Calculated properties

Crystal  Symmetry  Theory  Remark  Result
HfMnZn  Ama2, #40  r2SCAN  doubtful  mean atomic volume 16.5 Å3/atom
Cu2MnSnSe4  Pmm2, #25  CHGNet 0.3.0 (machine-learned potential)  -  ΔE vs. I-42m order 16.66 meV/atom